First-principles data

crystal; symmetry; system; functional; remark; result
Hf2Ge; I4/mcm; +1.6% biaxial strain in the (110) plane; HSE; doubtful; density of electronic states g(E) within roughly 0.2 eV on either side of the Fermi level 0.361 states/eV per atom
PdCo5Ge3; Amm2; -; GGA-PBEsol; -; "density of electronic states g(E) within roughly 0.2 eV on either side of the Fermi level 0.938 states/eV per atom; near-E_F spin polarization -52.93 %; largest local spin magnetic moment μ_spin 1.125 μ_B"
ZnMg4S5; R3m; +1.5% uniaxial strain along [11-20]; HSE; -; volume 22 Å^3/atom
Hg2Zn3MgTe6; C2; -0.8% biaxial strain in the (001) plane; HSE; -; "unit-cell edge length a 6.254 Å; unit-cell edge length b 18.95 Å; length of lattice vector c 6.386 Å; ρ_calc 6.089 g/cm3; mean nearest-neighbour (NN) spacing 2.700 Å; smallest first-neighbour distance of mercury 2.820 Å"